formula  space group  case  functional  remark  top optical phonon [cm⁻¹]
Ba2FeInO6  Fm-3m  -  MACE-MPA-0 (machine-learned potential)  not the ground state; without LO-TO splitting  552
ordered Cd0.8Mg0.2Se  R-3m, no. 166  -  SevenNet-l3i5 (machine-learned potential)  without LO-TO splitting  228
intermetallic Ni2CuGa  P4/mmm, no. 123  under +4.5% shear between [110] and [001]  PET-OMat-S (machine-learned potential)  without LO-TO splitting  278
GeC  P42/mnm  on the lattice of SiC  DFT (PBEsol)  without LO-TO splitting  984
BaCo2C2 (barium cobalt carbide)  I4/mmm, no. 139  -  DFT (PBEsol)  without LO-TO splitting  626
Cs2Ag2SeTe  P4mm, no. 99  -  DFT-LDA  without LO-TO splitting  133
intermetallic Ag2Cu  P4/nmm, no. 129  -  r2SCAN meta-GGA  without LO-TO splitting  209
Ag2Zn  I4/mmm  +2.4% biaxial strain in the (100) plane, other dimensions held  MACE-MPA-0 (machine-learned potential)  without LO-TO splitting  132
AuGeAs  P3m1, no. 156  -  WC  without LO-TO splitting  161
Cd3HgS2Te2  P3m1  at 6 GPa  LDA+SOC  without LO-TO splitting  315
GeBi4Te7  P-3m1  -2.4% uniaxial strain along [11-20], other dimensions held  GFN1-xTB (tight binding)  without LO-TO splitting  199
Au3Zn  P-6m2  -  MACE-MPA-0 (machine-learned potential)  without LO-TO splitting  178
RbMg4Sb3 (rubidium magnesium antimonide)  P4/mmm, no. 123  -  WC  without LO-TO splitting  275
NiSi2P3  Imm2, no. 44  +2% strain applied along the [100] axis  MACE-MPA-0 (machine-learned potential)  without LO-TO splitting  384
Al2WO6 (aluminum tungsten oxide)  P-31m, no. 162  -2.4% (0001) biaxial strain  r²SCAN+D3(BJ)-ATM  without LO-TO splitting  915
B3PSb2  P3m1  -  DFT (PBEsol)  without LO-TO splitting  736
Cd3HgS2Se2  R3m, no. 160  +1% (10-10) biaxial strain  PET-MAD-S 1.6 (machine-learned potential)  without LO-TO splitting  277
SrSnF6  R-3  -  SevenNet-l3i5 (machine-learned potential)  without LO-TO splitting  557
CaZnGa2Al  I-4m2  -  BEEF-vdW  without LO-TO splitting  259
ordered AlAs0.4P0.6  R3m, no. 160  -  DFT (PBEsol)  without LO-TO splitting  453
LiAgO (lithium silver oxide)  F-43m, no. 216  -  MACE-MPA-0+D3(BJ) (machine-learned potential)  without LO-TO splitting  272
fluorite-type SrCl2  Fm-3m, no. 225  -2.4% (111) biaxial strain  DFT (PBEsol)  without LO-TO splitting  188
Cs2Na2OAt2  I4/mmm, no. 139  -  SG4  without LO-TO splitting  289
ZrMnCoGe (zirconium manganese cobalt germanide)  F-43m, no. 216  -  HSE06 hybrid DFT  without LO-TO splitting  278
CaSn2Sb (calcium tin antimonide)  P4/mmm, no. 123  -3% (001) biaxial strain  HSE06 hybrid DFT  without LO-TO splitting  204
KCuF2 (potassium copper fluoride)  I-42d, no. 122  -  PET-MAD-S 1.6+D3(BJ) (machine-learned potential)  without LO-TO splitting  361
MgRhSb (magnesium rhodium antimonide)  F-43m, no. 216  -  DFT (PBEsol)  without LO-TO splitting  249
Ca2La4Sn2AsN  I4/mmm, no. 139  -  SevenNet-l3i5 (machine-learned potential)  without LO-TO splitting  380
intermetallic Hf4AlPb  I422, no. 97  -  HSE06 hybrid DFT  without LO-TO splitting  366
Ag2HgSiS2Se2  C2  -  DFT (PBEsol)  without LO-TO splitting  490
HfAg3S4 (hafnium silver sulfide)  P-43m, no. 215  -  DFT (PBEsol)  without LO-TO splitting  360
intermetallic Ba3Bi2  P-3m1, no. 164  -  HSE06 hybrid DFT  without LO-TO splitting  94